Computed values

compound, symmetry, case, theory, remark, result
freestanding (010)-oriented brookite (Pbca) TiO2 film 5 cation layers thick, -, "indexed on a 9.2 × 5.4 × 5.1 Å cell, bare", r2SCAN+rVV10, not checked against measurements, "layer-averaged cation Bader charge (cation layer 1 from the surface, mean of top and bottom) 2.26 e; layer-averaged cation Bader charge (cation layer 2 from the surface, mean of top and bottom) 2.33 e; layer-averaged cation Bader charge (cation layer 3 from the surface, mean of top and bottom) 2.34 e"
ceria (CeO2), No. 225, Zn interstitial defect (Zn_i), r2SCAN with HSE06 band edges + a polaron self-interaction correction, r2SCAN misplaces the host's 4f levels; a lower state may be missing; the host's gap may be too narrow, (1+/2+) level relative to the valence band maximum 3.21 eV; (1+/2+) level's depth below the conduction band minimum 0.42 eV
vacuum-separated ZrO2 (110) slab containing 8 cation planes and constructed from the non-centrosymmetric orthorhombic structure (space group Pca2_1), -, "polar axis c, with 3 × (O replaced by 2 F) on each face per 37 Å² cell", r2SCAN+rVV10, not checked against measurements; it may have no barrier to the lower form; only metastable, mean bond length of F bound to 1 cation (at the face with the lower vacuum level) 1.88 Å; mean Bader charge of F bound to 1 cation (at the face with the lower vacuum level) -0.65 e; mean bond distance from F to its 2 nearest-neighbor cations at the surface where the vacuum level is lower 2.16 Å; mean net Bader charge of F with 2 nearest-neighbor cations at the face with the lower E_vac -0.75 e; mean bond distance from F to its 3 nearest-neighbor cations at the surface where the vacuum level is lower 2.23 Å; mean net Bader charge of F with 3 nearest-neighbor cations at the face with the lower E_vac -0.77 e
reaction CCCHCHO* + O* → CCCHCO* + OH* on the Cu(111) surface, -, -, harmonic transition-state theory on r2SCAN+rVV10//rev-vdW-DF2, the same calculation in rev-vdW-DF2 missed its lab check on barriers, "base-10 logarithm of the per-site forward rate constant in s⁻¹ at 200 °C and unit coverages -1.2; base-10 logarithm of the per-site forward rate constant in s⁻¹ at 300 °C and unit coverages 1.3; base-10 logarithm of the per-site forward rate constant in s⁻¹ at 400 °C and unit coverages 3.0; log10(k_rev/s⁻¹) at 300 °C, per site at unit coverages 2.3"
the aqueous cleavage of the Si-N bond of SiF2-NH in the ring SiF2NH(SiH2NH)2 (a cluster model of silicon nitride) by acid hydrolysis with H3O⁺, -, "3 further explicit waters, etchant at 1 mol/L, associative path", PBE0-D3(BJ)/SMD//B3LYP-D4, this method missed its lab check; ωB97M-V's Si-N barriers are far below those from measured etch rates, Gibbs energy of activation at 25 °C taken as the largest increase from the reactants or any preceding minimum 63.9 kJ mol⁻¹; log10 of the reaction rate per bond in 1/s from the Eyring equation at 25 °C with 1 M etchant 1.6
H interstitial in amorphous In-Ga-Zn-O (In:Ga:Zn = 1:4:1), -, 174-atom sample no. 1, r2SCAN, a learned potential made the glass; not checked against measurements, "mean ΔE over all O sites (reference: most stable form found), charge +1 0.77 eV; SD of the energy over all O sites, q = +1 0.36 eV"
"hydroxylated α-cristobalite SiO2(101) (4.9 OH/nm², single silanols)", -, "etch step (*CH2)SiF2(CH3) + HF(g) → *CH3 + SiF3(CH3)(g) (HF breaking the last Si-C back bond), 1.63 nm² cell", HSE06-D3(BJ)//r2SCAN+rVV10 with a CCSD(T) cluster correction, r2SCAN+rVV10 missed its lab check on barriers, activation energy from the adsorbed state 2.15 eV; TS energy relative to isolated reactants 1.56 eV; energy barrier for the back reaction from the adsorbed product complex 3.07 eV
dissociation of adsorbed HCN into adsorbed CH and N on the Co/Si-terminated CoSi2(110) surface, -, -, RPBE//rev-vdW-DF2, -, reaction barrier measured from the adsorbed reactant 1.12 eV; saddle-point energy with respect to the gaseous reactant 0.34 eV
reaction Al(CH3)3Cl* + TiCpCl2* → Ti(CH3)CpCl2* + Al(CH3)2Cl* on Al-terminated Al3Ti(110), -, -, harmonic transition-state theory on optB88-vdW//rev-vdW-DF2, "the same calculation in rev-vdW-DF2 missed its lab check on barriers; only an estimate, as no saddle converged", base-10 logarithm of the per-site forward rate constant in s⁻¹ at 200 °C and unit coverages -0.6; base-10 logarithm of the per-site forward rate constant in s⁻¹ at 300 °C and unit coverages 2.0; base-10 logarithm of the per-site forward rate constant in s⁻¹ at 400 °C and unit coverages 3.8
"polar orthorhombic (space group No. 29) HfO2 with Zr on 25% of cation sites, the dopants arranged to fill adjacent cation planes normal to c in turn", -, "stress-free, Hf24Zr8O64 cell, single domain, axis 1 the long one and 3 along the polarization as counted from fluorite", PBEsol, not checked against measurements, piezoelectric constant e33 -1.38 C/m2; piezoelectric constant e31 -1.53 C/m2; piezoelectric constant e32 -1.48 C/m2; piezoelectric constant e15 -0.23 C/m2; piezoelectric constant e24 0.71 C/m2
vacuum-separated Hf0.5Zr0.5O2 (001) slab containing 6 cation planes and constructed from the non-centrosymmetric orthorhombic structure (space group Pca2_1), -, "polar axis c, Hf and Zr in alternate planes, with 2 × (O replaced by NH) on each face per 26 Å² cell, faces named by its polarization as cut", r2SCAN on r2SCAN+rVV10 geometries, "not checked against measurements; the film left that phase as it relaxed, and what it became depends on the search; sensitive to the arrangement of H", vacuum level of the positively polarized surface relative to the negatively polarized surface 0.00 eV
the gas-phase dissociation MgMe2 → MgMe + CH3, -, -, ωB97M-V//ωB97X-D3(BJ), not checked against measurements, 0 K bond dissociation energy 2.81 eV
amorphous Si3N4 with 4.3 NH2 and 4.3 NH per nm², -, "Sn atom (bonded to 4 N, and to N of the surface) of intact adsorbed Sn(NMe2)4, coverage 0.86 per nm²", PBEsol ΔSCF on r2SCAN+rVV10 geometries, "not checked against measurements; one small patch, and a learned potential made the glass; the surface is metastable, as it has a lower form; partly dissociated, with a bond stretched by over 18%; a bond of the surface opens; less sure, as electrons probably drifted into a level that the hole pulls down", core-level Sn 3d5/2 binding-energy shift (relative to Sn bonded to 4 N in gaseous Sn(NMe2)4) -0.61 eV
the gas-phase dissociative electron attachment e⁻ + SnHCl2 → SnHCl + Cl⁻, -, -, ωB97M-V//ωB97X-D3(BJ), not checked against measurements, thermochemical reaction threshold ΔE(0 K) -1.13 eV
wurtzite GaN alloyed with Gd at 33.3% of the cation sites, -, "(0001) film at -1% biaxial strain, one quasi-random Ga32Gd16N48 cell", r2SCAN+rVV10, not checked against measurements, basal-plane static dielectric constant at fixed strain 11.90; static relative permittivity εr along c at constant strain 14.30
amorphous oxide with a metal composition of In:Ga:Zn = 2:2:1, -, "Ga atom (bonded to 5 O; 3.04 Å from the defect) at interstitial H (charge +1; as a hydroxyl; nearest metals Zn at 2.3 Å, Zn at 2.5 Å, In at 2.7 Å, Ga at 2.9 Å and Ga at 3.0 Å)", r2SCAN, "not checked against measurements; a learned potential made the glass; includes a lasting rearrangement of the glass; without the cell's charged background, about 0.2 eV higher per unit of positive charge; with the core hole its sign may differ", "initial-state ΔBE(Ga 1s) vs. the Ga mean in the defect-free film 0.41 eV; Ga 1s binding energy shift without final-state effects, relative to the same atom in the absence of the defect 0.40 eV"
TiSi, No. 62, "shear displacement by [010] across the (001) plane, between atomic planes 1.28 Å apart, axes b < c < a", RPBE on r2SCAN geometries, not checked against measurements, "unstable stacking-fault energy, relaxed only along the normal 2811 mJ/m²"
WN, No. 221, N-site Mn (MnN), RPBE on r2SCAN geometries, not checked against measurements, E_sol(Mn) vs. bulk Mn and N2 1.33 eV
ScSi, Cmcm, "(131) surface, outer planes as cut: Sc/Sc/Si2/Sc at depths of 0.0/1.4/1.7/2.1 Å, axes: 4.0 × 9.9 × 3.7 Å", r2SCAN+rVV10//rev-vdW-DF2, not checked against measurements, γ_surf (at mid-range chemical potentials) 2.2 J/m2
free pair of neutral helium and arsenic atoms, -, "lowest electronic state found, relative to the separate atoms", scalar-relativistic LDA, not checked against measurements, interaction energy at a separation of 2.2 Å 0.365 eV; interaction energy at a separation of 2.4 Å 0.168 eV; interaction energy at a separation of 2.6 Å 0.068 eV; interaction energy at a separation of 2.8 Å 0.019 eV; interaction energy at a separation of 3 Å -0.002 eV
V_O–2H complex near the a-SiO2/a-InGaZnO4 interface in model 2, -, 5.7 Å into the amorphous SiO2 from interface 1, HISS, one site in one model; shallow levels aren't counted; the passivant doesn't stay bonded at the defect; includes a wider rearrangement of the stack; its depth differs with its charge, equilibrium charge state for EF = E_VBM of a-InGaZnO4 4 e; stable charge q with the Fermi energy at the amorphous InGaZnO4 conduction-band edge 0.00 e
third transition state in the aqueous cleavage of the Si-O bond of Si(OH)F2-OSiH3 (a cluster model of SiO2) by NH2OH (by its O), -, "3 further explicit waters, etchant at 1 mol/L, associative path; at this point: 3 H transfers", B3LYP-D4/C-PCM, -, silicon–oxygen separation along the bond to the leaving group 1.793 Å; modulus of the imaginary frequency ωi 603 1/cm
SiBrCl3 adsorbed on the Si-terminated (112) surface of tetragonal WSi2, -, -, rev-vdW-DF2, -, change in zero-point energy upon adsorption 0.02 eV; q_Bader(ads) -0.04 e; ΔΦ (after minus before adsorption) at one adsorbate per 1.24 nm² -0.07 eV; highest adsorbate normal-mode frequency (harmonic approximation) 585 1/cm
2H-AlN, -, "O interstitial defect (O_i), charge +1, 1 unpaired electron, no free-carrier scattering, 1e20 defects/cm³, averaged over directions", r2SCAN + T-matrix and Boltzmann transport, this method missed its lab check on dopants that give free carriers; the defect's scattering is probably a little low; leaves out scattering by the defect's spin or reorientation, lattice thermal conductivity κL at room temperature with the defect modeled as a massless force-constant perturbation 204 W/m·K
gaseous AlMe(NH3), -, name: ammine(methyl)aluminium, ωB97X-D3(BJ), -, Hirshfeld charge of the aluminum atom 0.05 e; total Hirshfeld charge of the methyl group -0.29 e; sum of Hirshfeld atomic charges over the NH3 ligand 0.24 e
Nb(110) with 0.8×10¹⁴ Cl/cm² on its terrace, -, "etch step *NbCl3 + *Cl → NbCl4(g) (the Nb is an adatom, and takes Cl from the terrace), 1.23 nm² cell", r2SCAN+rVV10, not checked against measurements; a higher saddle may lie on the way, Ea 0.44 eV; energy barrier of the back reaction from the adsorbed products 0.05 eV
amorphous InGaZnO4 with a low mass density of 5.53 g cm⁻³, -, "O atom (bonded to 1 In, 1 Ga and 1 Zn at 1.85 to 2.06 Å), defect-free, quenched sample 8", r2SCAN with semicore states, such values missed their lab check; a learned potential made the glass, nuclear quadrupole coupling constant C_Q of ¹⁷O 4.99 MHz
gas-phase dissociative ionization e⁻ + BMe2(SMe) → BMe2⁺ + SMe + 2 e⁻, -, -, r2SCAN-D4//ωB97X-D3(BJ), not checked against measurements, thermochemical reaction threshold ΔE(0 K) 10.46 eV
gaseous ZnMe2(PH3), -, name: dimethyl(phosphine)zinc, binary-encounter-Bethe (BEB) theory on Hartree-Fock orbitals with an ωB97M-V threshold, not checked against measurements, total cross section for ionization by electron impact at 10 eV 0.163 Å²; total cross section for ionization by electron impact at 12 eV 0.763 Å²; total cross section for ionization by electron impact at 15 eV 2.17 Å²; total cross section for ionization by electron impact at 20 eV 5.47 Å²; total cross section for ionization by electron impact at 30 eV 9.91 Å²; total cross section for ionization by electron impact at 50 eV 13.3 Å²
gaseous Rh(CO)(CNMe), -, name: carbonyl(methyl isocyanide)rhodium, B2GP-PLYP-D3(BJ)//ωB97X-D3(BJ), not checked against measurements, first vertical ionization energy 7.05 eV; E(neutral) − E(anion) with both at the neutral equilibrium geometry 1.09 eV; adiabatic electron affinity Eea 1.88 eV; vertical detachment energy of the anion 2.69 eV
near-interface Si_C in SiO2/4H-SiC (polar faces), -, "5.8 Å into the 4H-SiC from interface 2, the C face, (000-1), of 4H-SiC against SiO2, at a site bonded to 4 Si", HSE06, one site in one model; this method missed its lab check, "Fermi level above the 4H-SiC VBM at which charge states +1 and 0 have equal formation energy 0.33 eV; E_CBM − ε(+1/0) in 4H-SiC 2.81 eV; Et − Ev (+1/0), a-SiO2 2.77 eV; separation between the amorphous SiO2 conduction-band edge and the +1/0 trap level, EC − Et 4.70 eV"
the gas-phase ion-pair formation e⁻ + MgH(OiPr) → Mg(OiPr)⁺ (rearranged) + H⁻ + e⁻, -, -, PBE0-D3(BJ)//ωB97X-D3(BJ), not checked against measurements, thermochemical reaction threshold ΔE(0 K) 9.36 eV